Calculated properties

| crystal | symmetry | method | result |
|---|---|---|---|
| CaCd₂Sb₂ | P-3m1, trigonal | r2SCAN | lattice contribution to the thermal conductivity at 300 K, maximized over direction (Boltzmann equation, r2SCAN functional) 2.13 W m-1 K-1; r2SCAN gain in phonon thermal conductivity at 300 K with all elements monoisotopic 0.41 % |
| Ni₃Fe₂(HPO₃)₄(SeO₃)₂·2H₂O | P-1, triclinic | r2SCAN+U | modulus of rigidity 24 GPa; Young's modulus E 63 GPa |
| Zr₂AlN MAX phase | - | r2SCAN | intrinsic London penetration depth from r²SCAN, with any correction for spin-orbit coupling 57 nm; ξ_clean (r²SCAN, incl. spin-orbit coupling correction, if any) 1819 nm; λ_ep⟨(ħω)²⟩ in r²SCAN, including any correction for spin–orbit coupling 367 meV²; ω_log (r2SCAN, with any SOC correction) 24.4 meV |
| TaSe | R-3m, rhombohedral | r2SCAN+rVV10 | E_form -0.69 eV atom⁻¹ |